First-principles data

According to r2SCAN, W2Be2C3 [P6_3/mmc, hexagonal] (temperature: 300) has a four-phonon scattering fraction for heat-carrying modes at 300 K from the Boltzmann transport equation with r2SCAN of 1.3 % and a thermal-conductivity-weighted median phonon mean free path at 300 K from r2SCAN BTE calculations of 268.9 nm.
According to r2SCAN+rVV10, Tb4CoFeAlCrO12 [P-1, triclinic] (temperature: 300) has a four-phonon scattering fraction for heat-carrying modes at 300 K from the Boltzmann transport equation with r2SCAN of 4.7 % and a thermal-conductivity-weighted median phonon mean free path at 300 K from r2SCAN BTE calculations of 77.7 nm.
According to r2SCAN+rVV10, MnPo [F-43m, cubic] (temperature: 300) has a four-phonon scattering fraction for heat-carrying modes at 300 K from the Boltzmann transport equation with r2SCAN of 51.9 % and a thermal-conductivity-weighted median phonon mean free path at 300 K from r2SCAN BTE calculations of 200.6 nm.
According to r2SCAN, La3SbO3 [C2/c, monoclinic] (temperature: 300) has a four-phonon scattering fraction for heat-carrying modes at 300 K from the Boltzmann transport equation with r2SCAN of 5.4 % and a thermal-conductivity-weighted median phonon mean free path at 300 K from r2SCAN BTE calculations of 35.0 nm.
At the r2SCAN level, Cs4CdGa12Sb6P4 [I-43m] (temperature: 300) shows a four-phonon scattering fraction for heat-carrying modes at 300 K from the Boltzmann transport equation with r2SCAN of 6.6 % and a thermal-conductivity-weighted median phonon mean free path at 300 K from r2SCAN BTE calculations of 96.6 nm.
At the r2SCAN level, Sr2PbZr3O9 [Pnma, orthorhombic] (temperature: 300) shows a four-phonon scattering fraction for heat-carrying modes at 300 K from the Boltzmann transport equation with r2SCAN of 8.2 % and a thermal-conductivity-weighted median phonon mean free path at 300 K from r2SCAN BTE calculations of 12.8 nm.
At the r2SCAN level, Al2SnSi2O8 [C2/c, monoclinic] (temperature: 300) shows a four-phonon scattering fraction for heat-carrying modes at 300 K from the Boltzmann transport equation with r2SCAN of 15.8 % and a thermal-conductivity-weighted median phonon mean free path at 300 K from r2SCAN BTE calculations of 14.9 nm.
At the r2SCAN level, cubic Gd2Ge2O7 (temperature: 300) shows a four-phonon scattering fraction for heat-carrying modes at 300 K from the Boltzmann transport equation with r2SCAN of 9.2 % and a thermal-conductivity-weighted median phonon mean free path at 300 K from r2SCAN BTE calculations of 60.7 nm.